Computed values

Fe53Au (R32) / r2SCAN / largest atom-resolved magnetic moment: 2.97 μ_B / net magnetization: 2.58 T / abs(P(EF)): 65 % / E(lowest non-FM order) − E(FM): 41 meV per magnetic atom
NiV2S4 (P-3m1) / r2SCAN+rVV10 / largest atom-resolved magnetic moment: 0.76 μ_B / net magnetization: 0.00 T / abs(P(EF)): 0.00 % / E(lowest non-FM order) − E(FM): -11 meV per magnetic atom
BaGaN (C2/m, monoclinic) / r2SCAN / largest atom-resolved magnetic moment: 0.17 μ_B / net magnetization: 0.00 T / abs(P(EF)): 0.00 %
Fe5Al (C2/m, monoclinic) / r2SCAN / largest atom-resolved magnetic moment: 2.75 μ_B / net magnetization: 2.03 T / abs(P(EF)): 47 % / E(lowest non-FM order) − E(FM): 54 meV per magnetic atom
Sr16V12O39 (P-1, triclinic) / r2SCAN+U / largest atom-resolved magnetic moment: 1.15 μ_B / net magnetization: 0.00 T / E(lowest non-FM order) − E(FM): -46 meV per magnetic atom
ZnV3O7 (Pnma, orthorhombic) / r2SCAN+U / largest atom-resolved magnetic moment: 0.73 μ_B / net magnetization: 0.26 T / E(lowest non-FM order) − E(FM): 1 meV per magnetic atom
Zn4Cr3Mo(P2O7)4 (P1, triclinic) / r2SCAN+U (remark: the magnetic order is undecided) / largest atom-resolved magnetic moment: 3.12 μ_B / net magnetization: 0.19 T / E(lowest non-FM order) − E(FM): -1 meV per magnetic atom
Zr2WO6 (C2/m, monoclinic) / r2SCAN+U+rVV10 / largest atom-resolved magnetic moment: 0.96 μ_B / net magnetization: 0.00 T / E(lowest non-FM order) − E(FM): -5 meV per magnetic atom
Y10Ge3Bi3 (P-62m) / r2SCAN+rVV10 (remark: the magnetic order is undecided) / largest atom-resolved magnetic moment: 0.12 μ_B / net magnetization: 0.03 T / abs(P(EF)): 29 % / E(lowest non-FM order) − E(FM): 0.0 meV per magnetic atom
Y7FeAl24O48 (C2, monoclinic) / r2SCAN (remark: the magnetic order is undecided) / largest atom-resolved magnetic moment: 3.96 μ_B / net magnetization: 0.07 T / E(lowest non-FM order) − E(FM): 0.0 meV per magnetic atom
NiPd2 (I4/mmm, tetragonal) / r2SCAN / largest atom-resolved magnetic moment: 1.08 μ_B / net magnetization: 0.46 T / abs(P(EF)): 73 % / E(lowest non-FM order) − E(FM): 27 meV per magnetic atom
Sr7Pa4HfF44 (P1, triclinic) / r2SCAN (remark: the magnetic order is undecided) / largest atom-resolved magnetic moment: 0.58 μ_B / net magnetization: 0.03 T / E(lowest non-FM order) − E(FM): 0.0 meV per magnetic atom
Mn3Ir (P63/mmc) / r2SCAN / largest atom-resolved magnetic moment: 3.75 μ_B / net magnetization: 0.83 T / abs(P(EF)): 33 % / E(lowest non-FM order) − E(FM): -333 meV per magnetic atom; vs experiment: Mn3Ir (L12 (AuCu3 type), Pm-3m): ordered moment 2.6 μB (for Mn)
Ni2In-type MnNiGe / r2SCAN / largest atom-resolved magnetic moment: 3.76 μ_B / net magnetization: 0.00 T / abs(P(EF)): 0.00 % / E(lowest non-FM order) − E(FM): -17 meV per magnetic atom
RbNi2F6 (Fd-3m, cubic) / r2SCAN / largest atom-resolved magnetic moment: 1.34 μ_B / net magnetization: 0.28 T / abs(P(EF)): 100 % / E(lowest non-FM order) − E(FM): 40 meV per magnetic atom
InCrO4 (Cmmm) / r2SCAN+U / largest atom-resolved magnetic moment: 1.12 μ_B / net magnetization: 0.18 T / E(lowest non-FM order) − E(FM): 7 meV per magnetic atom
VReO4 (C2/m, monoclinic) / r2SCAN / largest atom-resolved magnetic moment: 1.17 μ_B / net magnetization: 0.00 T / abs(P(EF)): 0.00 % / E(lowest non-FM order) − E(FM): -53 meV per magnetic atom
Fe4Ti2O9 (P-1, triclinic) / r2SCAN+U / largest atom-resolved magnetic moment: 3.92 μ_B / net magnetization: 0.00 T / E(lowest non-FM order) − E(FM): -77 meV per magnetic atom
Nb2Al3 (I4/mmm, tetragonal) / r2SCAN (remark: the magnetic order is undecided) / largest atom-resolved magnetic moment: 0.10 μ_B / net magnetization: 0.05 T / abs(P(EF)): 5 % / E(lowest non-FM order) − E(FM): 1 meV per magnetic atom
NiVO4 (C2/m, monoclinic) / r2SCAN (remark: the magnetic order is undecided) / largest atom-resolved magnetic moment: 0.90 μ_B / net magnetization: 0.18 T / abs(P(EF)): 100 % / E(lowest non-FM order) − E(FM): 1 meV per magnetic atom
Ru2Be2Ga (I4/mmm, tetragonal) / r2SCAN (remark: the magnetic order is undecided) / largest atom-resolved magnetic moment: 0.26 μ_B / net magnetization: 0.00 T / abs(P(EF)): 0.00 % / E(lowest non-FM order) − E(FM): -2 meV per magnetic atom
Na2MnO2 (C2/c) / r2SCAN / largest atom-resolved magnetic moment: 3.83 μ_B / net magnetization: 0.00 T / E(lowest non-FM order) − E(FM): -127 meV per magnetic atom
La4Co2Sn5 (Amm2, orthorhombic) / r2SCAN / largest atom-resolved magnetic moment: 1.73 μ_B / net magnetization: 0.00 T / abs(P(EF)): 0.00 % / E(lowest non-FM order) − E(FM): -20 meV per magnetic atom
tulameenite (FePt2Cu) / r2SCAN / largest atom-resolved magnetic moment: 3.50 μ_B / net magnetization: 0.00 T / abs(P(EF)): 0.00 % / E(lowest non-FM order) − E(FM): -142 meV per magnetic atom